DFT results

Calculations on Ni₆Co₃S₈ [Imm2, orthorhombic] with DFT-r2SCAN yield a mean Bader atomic volume of nickel of 11.0 Å³, a mean Bader atomic volume of cobalt of 10.7 Å³ and a mean Bader atomic volume of sulfur of 18.5 Å³.
With DFT-r2SCAN, we obtain for K₅BaH₇ [Cmcm, orthorhombic] a mean Bader atomic volume of potassium of 23.9 Å³, a mean Bader atomic volume of barium of 30.4 Å³ and a mean Bader atomic volume of hydrogen of 19.8 Å³.
Calculations on Ag₂MnSiS₄ [I4̄2m, tetragonal] with DFT-r2SCAN yield a mean Bader atomic volume of silver of 21.8 Å³, a mean Bader atomic volume of manganese of 14.5 Å³, a mean Bader atomic volume of silicon of 6.0 Å³ and a mean Bader atomic volume of sulfur of 26.8 Å³.
With DFT-r2SCAN, we obtain for Ti₂Pd₄Au₃ [C2/m, monoclinic] a mean Bader atomic volume of titanium of 9.7 Å³, a mean Bader atomic volume of palladium of 16.4 Å³ and a mean Bader atomic volume of gold of 18.6 Å³.
Calculations on LaTaB4 [P6/mmm] with DFT-r2SCAN yield a mean Bader atomic volume of lanthanum of 18.6 Å³, a mean Bader atomic volume of tantalum of 11.5 Å³ and a mean Bader atomic volume of boron of 9.2 Å³.
With DFT-r2SCAN, we obtain for Ca₃Co₂Cu₂P₄ [P3̄m1, trigonal] a mean Bader atomic volume of calcium of 13.1 Å³, a mean Bader atomic volume of cobalt of 13.5 Å³, a mean Bader atomic volume of copper of 15.7 Å³ and a mean Bader atomic volume of phosphorus of 23.2 Å³.
Calculations on AlP₃ [R3̄m, rhombohedral] with DFT-r2SCAN yield a mean Bader atomic volume of aluminum of 6.8 Å³ and a mean Bader atomic volume of phosphorus of 20.6 Å³.
With r2SCAN+rVV10, we obtain for TaNb₂WTe₈ [Imm2, orthorhombic] a mean Bader atomic volume of tantalum of 15.9 Å³, a mean Bader atomic volume of niobium of 15.8 Å³, a mean Bader atomic volume of tungsten of 17.6 Å³ and a mean Bader atomic volume of tellurium of 32.4 Å³.
Calculations on C₆H₄N₂O₄ [P2₁/c, monoclinic] with r2SCAN+rVV10 yield a mean Bader atomic volume of carbon of 10.4 Å³, a mean Bader atomic volume of hydrogen of 5.2 Å³, a mean Bader atomic volume of oxygen of 15.5 Å³ and a mean Bader atomic volume of nitrogen of 6.9 Å³.
Calculations on ordered GeI₁.₅Br₀.₅ [C2/m, monoclinic] with r2SCAN+rVV10 yield a mean Bader atomic volume of germanium of 18.9 Å³, a mean Bader atomic volume of iodine of 43.5 Å³ and a mean Bader atomic volume of bromine of 37.4 Å³.
With DFT-r2SCAN, we obtain for YZr₃ [P6̄m2, hexagonal] a mean Bader atomic volume of yttrium of 21.6 Å³ and a mean Bader atomic volume of zirconium of 26.2 Å³.
Calculations on RbLuO₂ [R3̄m, rhombohedral] with DFT-r2SCAN yield a mean Bader atomic volume of rubidium of 22.0 Å³, a mean Bader atomic volume of lutetium of 12.2 Å³ and a mean Bader atomic volume of oxygen of 15.3 Å³.
With r2SCAN+rVV10, we obtain for Tl₂BiScTe₄ [P2/m, monoclinic] a mean Bader atomic volume of thallium of 31.7 Å³, a mean Bader atomic volume of bismuth of 26.1 Å³, a mean Bader atomic volume of scandium of 12.4 Å³ and a mean Bader atomic volume of tellurium of 40.7 Å³.
With DFT-r2SCAN, we obtain for Pt2Al [Pnma] a mean Bader atomic volume of platinum of 19.6 Å³ and a mean Bader atomic volume of aluminum of 4.6 Å³.
Calculations on Pd₂CuAu [R3m, rhombohedral] with DFT-r2SCAN yield a mean Bader atomic volume of palladium of 15.5 Å³, a mean Bader atomic volume of copper of 11.7 Å³ and a mean Bader atomic volume of gold of 16.8 Å³.
Calculations on Ta5Tc4Os [P4/mmm] with DFT-r2SCAN yield a mean Bader atomic volume of tantalum of 13.5 Å³, a mean Bader atomic volume of technetium of 17.9 Å³ and a mean Bader atomic volume of osmium of 20.2 Å³.
Calculations on TiAgAl [Imma, orthorhombic] with DFT-r2SCAN yield a mean Bader atomic volume of titanium of 13.5 Å³, a mean Bader atomic volume of silver of 23.4 Å³ and a mean Bader atomic volume of aluminum of 13.3 Å³.
Calculations on Rb₂NaUTe₄ [P2/m, monoclinic] with r2SCAN+rVV10 yield a mean Bader atomic volume of rubidium of 30.3 Å³, a mean Bader atomic volume of sodium of 10.1 Å³, a mean Bader atomic volume of uranium of 22.5 Å³ and a mean Bader atomic volume of tellurium of 52.1 Å³.
Calculations on ScInBr₄ [C2/m, monoclinic] with r2SCAN+rVV10 yield a mean Bader atomic volume of scandium of 10.5 Å³, a mean Bader atomic volume of indium of 31.1 Å³ and a mean Bader atomic volume of bromine of 36.2 Å³.
Calculations on Pd₇Cu₂ [C2/m, monoclinic] with DFT-r2SCAN yield a mean Bader atomic volume of palladium of 15.1 Å³ and a mean Bader atomic volume of copper of 11.2 Å³.
With r2SCAN+rVV10, we obtain for C₁₂H₁₀Cl₂HgN₂ [P1̄, triclinic] a mean Bader atomic volume of nitrogen of 13.0 Å³, a mean Bader atomic volume of hydrogen of 6.1 Å³, a mean Bader atomic volume of mercury of 21.8 Å³, a mean Bader atomic volume of carbon of 10.3 Å³ and a mean Bader atomic volume of chlorine of 32.3 Å³.
With DFT-r2SCAN, we obtain for MgNb₃Se₆ [P6₃22, hexagonal] a mean Bader atomic volume of magnesium of 5.9 Å³, a mean Bader atomic volume of niobium of 14.4 Å³ and a mean Bader atomic volume of selenium of 27.6 Å³.
With DFT-r2SCAN, we obtain for La₃Ag₃Au₂ [P6̄2m, hexagonal] a mean Bader atomic volume of lanthanum of 23.0 Å³, a mean Bader atomic volume of silver of 26.4 Å³ and a mean Bader atomic volume of gold of 28.0 Å³.
With r2SCAN+rVV10, we obtain for Ag2GaTe3 [Cc] a mean Bader atomic volume of silver of 24.5 Å³, a mean Bader atomic volume of gallium of 18.3 Å³ and a mean Bader atomic volume of tellurium of 37.9 Å³.
Calculations on C₁₄H₁₀CuN₂O₁₁Sr [P1̄, triclinic] with r2SCAN+rVV10 yield a mean Bader atomic volume of strontium of 16.9 Å³, a mean Bader atomic volume of copper of 10.2 Å³, a mean Bader atomic volume of carbon of 7.6 Å³, a mean Bader atomic volume of oxygen of 16.1 Å³, a mean Bader atomic volume of nitrogen of 11.7 Å³ and a mean Bader atomic volume of hydrogen of 3.3 Å³.
Calculations on TbNiGe2 [Cmcm] with DFT-r2SCAN yield a mean Bader atomic volume of terbium of 17.1 Å³, a mean Bader atomic volume of nickel of 14.2 Å³ and a mean Bader atomic volume of germanium of 19.5 Å³.
With DFT-r2SCAN, we obtain for YMn2Al [Pmc21] a mean Bader atomic volume of yttrium of 17.2 Å³, a mean Bader atomic volume of manganese of 17.8 Å³ and a mean Bader atomic volume of aluminum of 23.9 Å³.
With r2SCAN+rVV10, we obtain for Rb₂BaCdAs₂ [Pmc2₁, orthorhombic] a mean Bader atomic volume of rubidium of 28.5 Å³, a mean Bader atomic volume of barium of 28.3 Å³, a mean Bader atomic volume of cadmium of 25.3 Å³ and a mean Bader atomic volume of arsenic of 40.1 Å³.
Calculations on Cu3CrTe3S [R3m] with DFT-r2SCAN yield a mean Bader atomic volume of copper of 15.4 Å³, a mean Bader atomic volume of chromium of 11.8 Å³, a mean Bader atomic volume of tellurium of 36.1 Å³ and a mean Bader atomic volume of sulfur of 26.6 Å³.
Calculations on RbPdTeO₆ [P312, trigonal] with DFT-r2SCAN yield a mean Bader atomic volume of rubidium of 27.2 Å³, a mean Bader atomic volume of palladium of 10.7 Å³, a mean Bader atomic volume of tellurium of 8.9 Å³ and a mean Bader atomic volume of oxygen of 15.5 Å³.
Calculations on Fr₂RbZrOF₅ [I4mm, tetragonal] with DFT-r2SCAN yield a mean Bader atomic volume of francium of 40.5 Å³, a mean Bader atomic volume of rubidium of 24.3 Å³, a mean Bader atomic volume of zirconium of 10.2 Å³, a mean Bader atomic volume of oxygen of 19.4 Å³ and a mean Bader atomic volume of fluorine of 16.7 Å³.
With DFT-r2SCAN, we obtain for Ag₂Zn₃Ga [P1̄, triclinic] a mean Bader atomic volume of silver of 17.6 Å³, a mean Bader atomic volume of zinc of 14.0 Å³ and a mean Bader atomic volume of gallium of 15.8 Å³.